Computed values

compound; space group; system; method; remark; result
magnesium oxide; Fm-3m; Re on the Mg site, total magnetic moment 2 μB for q = +1 and 1 μB for q = 0; DD-r²SCAN; such values missed their lab check; emission bandwidth at 0 K for hole capture by a center of charge 0 0.76 eV
wurtzite ZnO; P63mc; F on O's site next to a vacancy of Zn, net spin 1 μB at charge 0 and 0 μB at charge -1; HSE06; such values missed their lab check; luminescence band width at 0 K for capture of an electron by the defect with charge 0 0.45 eV
rutile SnO2; P42/mnm; Fe on Sn's site, net spin 3 μB at charge +1 and 4 μB at charge 0; DD-r²SCAN; such values missed their lab check; luminescence band width at 0 K for capture of an electron by the defect with charge +1 0.57 eV
wurtzite beryllium oxide; P63mc; B on the Be site, overall spin moment 0 μB when the defect charge is -3, 1 μB when it is -4, metastable arrangement when it is -3; HSE06; "the same atoms are lower as another defect; an unsure charge correction; such values missed their lab check"; emission bandwidth at 0 K for hole capture by a center of charge -4 0.73 eV
monoclinic hafnium oxide; -; Sc–vacancy complex (Sc_{Hf}–V_{O}), O site type: 3 × Hf at mean 2.08 Å, spin polarization 1 μB at q = 0 and 0 μB at q = -1, metastable minimum used for q = -1; HISS; "the host also self-traps holes; such values missed their lab check"; emission bandwidth at 0 K for hole capture by a center of charge -1 0.51 eV
ZB gallium arsenide; -; Sb on the Ga site, total magnetic moment 1 μB for q = +1 and 0 μB for q = 0; HSE06; such values missed their lab check; emission bandwidth at 0 K for hole capture by a center of charge 0 0.11 eV
wurtzite gallium nitride; P63mc; As–As complex (As_{N}–As_{N}), total magnetic moment 0 μB for q = +2 and 1 μB for q = +1; HSE06; such values missed their lab check; luminescence band width at 0 K for capture of an electron by the defect with charge +2 0.42 eV
beta-Si3N4; P63/m; vacancy of Si next to interstitial H, net spin 1 μB at charge -2 and 0 μB at charge -3; HSE06; "one charge is never the lowest (negative U); such values missed their lab check"; "luminescence band width at 0 K for capture of an electron by the defect with charge -2 0.61 eV; emission bandwidth at 0 K for hole capture by a center of charge -3 0.47 eV"
4H-silicon carbide; -; Zn on the Si site, hexagonal (h) Si lattice site, total magnetic moment 2 μB in charge state 0 and 1 μB in charge state -1, metastable form for charges 0 and -1; HSE06; "the spin is unsure; such values missed their lab check"; emission bandwidth at 0 K for hole capture by a center of charge -1 0.32 eV
monoclinic zirconia; -; Ir on the Zr site, total magnetic moment 1 μB for q = -4 and 0 μB for q = -5; HISS; "it has rearranged away from the named sites; one charge is never the lowest (negative U); the host also self-traps holes; such values missed their lab check"; emission bandwidth at 0 K for hole capture by a center of charge -5 0.49 eV
alpha-alumina; -; W interstitial, overall spin moment 0 μB when the defect charge is +6, 1 μB when it is +5, metastable arrangement when it is +5; HISS; "the same atoms are lower as another defect; one charge is never the lowest (negative U); an unsure charge correction; such values missed their lab check"; luminescence band width at 0 K for capture of an electron by the defect with charge +6 0.78 eV
zinc-blende GaP; F-43m; interstitial H, net spin 1 μB at charge 0 and 0 μB at charge -1, in a metastable form at charge 0; DD-r²SCAN; "one charge is never the lowest (negative U); such values missed their lab check"; "luminescence band width at 0 K for capture of an electron by the defect with charge 0 0.14 eV; emission bandwidth at 0 K for hole capture by a center of charge -1 0.15 eV"